When the band of the rock of CH3 bonded to N (mixed with the antisymmetric N-C stretch of CH3 bonded to N; the 2nd highest in wavenumber of 3 such; one mode per cell) at the reacting site before the step O-Hf(C5H5)(NMe2)(OH)* + H2O → O-Hf(C5H5)(OH)2* + HNMe2 (earlier: HfCp(NMe2)3 binds at O-H and loses NMe2 as HNMe2, then H2O replaces the grafted group's NMe2 with OH, releasing HNMe2) on (101) surface of α-cristobalite SiO$_2$ with 4.9 Q³ silanols/nm² (slab model with a cell area of 1.6 nm²) is calculated with r2SCAN+rVV10, the band composition (share of the assigned motion) is 72 %.